Calculated properties

r2SCAN meta-GGA predicts that a neutral Ga antisite on the Cr site (6-fold site) in Cr3GaC2 (space group P63/mmc, no. 194) (supercell size: 48 atoms) has a mean outward relaxation of the nearest neighbours around the defect of 0.067 angstrom and a largest displacement of a host atom of 0.128 angstrom.
DFT (PBEsol) gives the neutral Eu vacancy in EuB6 (space group Pm-3m, no. 221) (supercell size: 28 atoms) a mean outward relaxation of the nearest neighbours around the defect of -0.009 angstrom and a largest displacement of a host atom of 0.009 angstrom.
DFT (PBEsol) predicts that a neutral Ag antisite on the Sn site (site 2 of 3) in AgSn5 (space group Fmmm, no. 69) (supercell size: 24 atoms) has a mean outward relaxation of the nearest neighbours around the defect of -0.257 angstrom and a largest displacement of a host atom of 0.634 angstrom.
r2SCAN meta-GGA predicts that a neutral Ni vacancy (site 2 of 2) in Ni4Ag3In3 (space group P-3m1) (30-atom cell) has a mean outward relaxation of the nearest neighbours around the defect of -0.015 angstrom and a largest displacement of a host atom of 0.248 angstrom.
r2SCAN meta-GGA predicts that a neutral W vacancy in WMoSiGe3 (space group Cm) (36-atom cell) has a mean outward relaxation of the nearest neighbours around the defect of -0.035 angstrom and a largest displacement of a host atom of 0.079 angstrom.
r2SCAN meta-GGA gives the neutral Al vacancy in L12 ScAl3 (space group Pm-3m, no. 221) (supercell size: 32 atoms) a mean outward relaxation of the nearest neighbours around the defect of -0.014 angstrom and a largest displacement of a host atom of 0.029 angstrom.
r2SCAN meta-GGA predicts that a neutral As antisite on the Al site (site 2 of 5) in Al5NAs4 (space group Cm, no. 8) (supercell size: 50 atoms) has a mean outward relaxation of the nearest neighbours around the defect of 0.120 angstrom and a largest displacement of a host atom of 0.206 angstrom.
DFT (PBEsol) predicts that the neutral Si vacancy (5-fold site) in Ca3Au8Si3 (space group P-1, no. 2) (supercell size: 28 atoms) has a mean outward relaxation of the nearest neighbours around the defect of 0.099 angstrom and a largest displacement of a host atom of 0.348 angstrom.
DFT (PBEsol) predicts that a neutral Sb antisite on the Sn site in Sn3Sb4 (space group P-43m, no. 215) (supercell size: 28 atoms) has a mean outward relaxation of the nearest neighbours around the defect of 0.059 angstrom and a largest displacement of a host atom of 0.078 angstrom.
r2SCAN meta-GGA gives the neutral Ge vacancy in Si4C3Ge (space group Pmn21, no. 31) (supercell size: 32 atoms) a mean outward relaxation of the nearest neighbours around the defect of -0.230 angstrom and a largest displacement of a host atom of 0.341 angstrom.
DFT (PBEsol) gives the neutral In vacancy in Co2Ni2InSb (space group P-6m2, no. 187) (supercell size: 36 atoms) (remark: not the ground state) a mean outward relaxation of the nearest neighbours around the defect of -0.279 angstrom and a largest displacement of a host atom of 1.334 angstrom.
r2SCAN meta-GGA gives a neutral Zr antisite on the In site in Zr6PdIn (space group Pm-3, no. 200) (supercell size: 32 atoms) a mean outward relaxation of the nearest neighbours around the defect of -0.007 angstrom and a largest displacement of a host atom of 0.034 angstrom.
r2SCAN meta-GGA predicts that a neutral In antisite on the Pd site (site 4 of 4) in Mg2Pd9In (space group P4/mmm, no. 123) (supercell size: 24 atoms) has a mean outward relaxation of the nearest neighbours around the defect of 0.037 angstrom and a largest displacement of a host atom of 0.178 angstrom.
r2SCAN meta-GGA gives the neutral N vacancy (next to 2 Mg, 2 Sc and 1 Sn) in MgSc2SnN4 (space group Pmm2, no. 25) (supercell size: 32 atoms) a mean outward relaxation of the nearest neighbours around the defect of 0.087 angstrom and a largest displacement of a host atom of 0.175 angstrom.
r2SCAN meta-GGA gives a neutral Hf-on-Zr antisite (next to 2 C and 4 N) in Hf3Zr3CN3 (space group P1) (30-atom cell) a mean outward relaxation of the nearest neighbours around the defect of -0.020 angstrom and a largest displacement of a host atom of 0.023 angstrom.
r2SCAN meta-GGA predicts that the neutral Mo vacancy (site 1 of 2) in HfTiMo2N2 (space group Pm, no. 6) (supercell size: 24 atoms) has a mean outward relaxation of the nearest neighbours around the defect of 0.117 angstrom and a largest displacement of a host atom of 0.160 angstrom.
r2SCAN meta-GGA gives the neutral Pd vacancy (next to 2 Nb, 8 Pd and 2 Zn) in NbPd6Zn (space group P4/mmm, no. 123) (supercell size: 32 atoms) a mean outward relaxation of the nearest neighbours around the defect of -0.049 angstrom and a largest displacement of a host atom of 0.102 angstrom.
DFT (PBEsol) predicts that the neutral N vacancy in MnWN2 (space group P63/mmc, no. 194) (supercell size: 32 atoms) has a mean outward relaxation of the nearest neighbours around the defect of 0.001 angstrom and a largest displacement of a host atom of 0.054 angstrom.
r2SCAN meta-GGA gives the neutral As vacancy (site 2 of 3) in GaAl5As3Sb3 (space group Pm, no. 6) (supercell size: 24 atoms) a mean outward relaxation of the nearest neighbours around the defect of -0.106 angstrom and a largest displacement of a host atom of 0.637 angstrom.
r2SCAN meta-GGA predicts that a neutral Mg vacancy (site 2 of 4) in Mg7CuO8 (space group P4/mmm) (64-atom cell) has a mean outward relaxation of the nearest neighbours around the defect of 0.116 angstrom and a largest displacement of a host atom of 0.163 angstrom.
r2SCAN meta-GGA gives a neutral Zn vacancy in V2ZnN (space group R-3m) (28-atom cell) a mean outward relaxation of the nearest neighbours around the defect of -0.019 angstrom and a largest displacement of a host atom of 0.031 angstrom.
r2SCAN meta-GGA predicts that the neutral Te vacancy in CdHg2STe2 (space group C2, no. 5) (supercell size: 24 atoms) has a mean outward relaxation of the nearest neighbours around the defect of -0.157 angstrom and a largest displacement of a host atom of 1.084 angstrom.
r2SCAN meta-GGA gives a neutral Al antisite on the Pd site (site 3 of 4) in Zr2Pd9Al (space group P4/mmm, no. 123) (supercell size: 24 atoms) (remark: doubtful: the cell, or its vacuum, may be too small for this result) a mean outward relaxation of the nearest neighbours around the defect of -0.031 angstrom and a largest displacement of a host atom of 0.062 angstrom.
r2SCAN meta-GGA predicts that a neutral As antisite on the Ga site (site 5 of 5) in Ga5Al3N6As2 (space group P3m1, no. 156) (supercell size: 48 atoms) has a mean outward relaxation of the nearest neighbours around the defect of 0.369 angstrom and a largest displacement of a host atom of 0.464 angstrom.